Computed values

[SevenNet-0 (machine-learned potential)] ordered InTe0.25Se0.25S0.5, nanosheet, uniaxial strain εyy = +2%, y in-plane and ⊥ shortest lattice vector: strain energy = 1.600 meV atom⁻¹, uniaxial membrane stress (negative in compression) = 0.723 N/m
[MACE-MPA-0 (machine-learned potential)] Pb2TiSnO6 (I4mm), +1.6% biaxial strain in the (001) plane: strain energy = 4.279 meV atom⁻¹, average in-plane stress (tensile positive) = 3.220 GPa
[CHGNet 0.3.0 (machine-learned potential)] tetragonal PdCo4Fe5 (P4/mmm, tetragonal), +2% biaxial (001) strain at constant perpendicular cell length: strain energy = 6.565 meV atom⁻¹, average in-plane stress (tensile positive) = 4.547 GPa
[DFT-PBE] SnTiSe4, nanosheet, biaxial in-plane strain ε = +4%: strain energy = 24.65 meV atom⁻¹, average in-plane stress (tensile positive) = 2.368 N/m
[SevenNet-l3i5 (machine-learned potential)] monoclinic CuCoZr2 (Pm, monoclinic), under uniaxial strain of +1.5% in the [001] direction, other dimensions fixed: strain energy = 1.571 meV atom⁻¹, uniaxial stress (tension positive) = 1.876 GPa
[PET-OMAD-S (machine-learned potential)] tetragonal AgO (silver(II) oxide) (P42/mmc, tetragonal), (001) plane strained biaxially by +1.6%: strain energy = 1.932 meV atom⁻¹, average in-plane stress (tensile positive) = 1.403 GPa
[PET-MAD-S 1.6+D3(BJ) (machine-learned potential)] AlGa3Sb4 (P-43m), -2.4% uniaxial strain along [111]: strain energy = 4.438 meV atom⁻¹, uniaxial stress (tension positive) = -2.130 GPa
[PET-MAD-S 1.6+D3(BJ) (machine-learned potential)] LaAlO3 (I4/mcm), +3% biaxial strain in the (001) plane, other dimensions held: strain energy = 25.08 meV atom⁻¹, average in-plane stress (tensile positive) = 11.50 GPa
[DFT-PBEsol] ScMg2Se3F (P-6m2), +3% biaxial strain in the (0001) plane: strain energy = 16.76 meV atom⁻¹, average in-plane stress (tensile positive) = 4.804 GPa
[SCAN] trigonal AlBN2 (P3m1, trigonal), (0001) plane strained biaxially by -1.6%: strain energy = 8.384 meV atom⁻¹, average in-plane stress (tensile positive) = -10.08 GPa
[PET-OMat-S (machine-learned potential)] orthorhombic Pd2AuAgLi2O4 (Pmm2, orthorhombic), (100) plane strained biaxially by +2%: strain energy = 3.921 meV atom⁻¹, average in-plane stress (tensile positive) = 2.383 GPa
[DFT-PBE] HfPtSi2 (Pmn21), -3.6% biaxial strain in the (001) plane, other dimensions held (remark: doubtful): strain energy = 54.77 meV atom⁻¹